At the r2SCAN meta-GGA level, CaCu<sub>2</sub>La<sub>2</sub>O<sub>6</sub>(101) (I4/mmm) (11.1 Å thick film) shows a γ<sub>surf</sub> of 1.06 J/m^2. At the PBEsol+U+SOC level, K2UBr6 (Fm-3m) shows a highest spin magnetic moment among all atomic sites of 1.594 μ_B and a highest atom-resolved orbital moment m<sub>L</sub> in absolute value of 3.535 μ_B.